Computed values

| Formula | Symmetry | Theory | Remark | Heat of formation [eV per atom] |
|---|---|---|---|---|
| cubic palladium diselenide | - | optB86b-vdW | doubtful: it includes the strain energy of another functional's geometry | -0.26 |
| Ge₂SbGaSe₅ | P3m1 | MACE-MPA-0 (machine-learned potential) | doubtful: it includes the strain energy of another functional's geometry | -0.28 |
| lithium aluminum disulfide | I4̄2d | PET-OMAD-S (machine-learned potential) | - | -1.28 |
| Ta₂Nb₂V₂C₅N | Pm | PBE | doubtful: it includes the strain energy of another functional's geometry | -0.19 |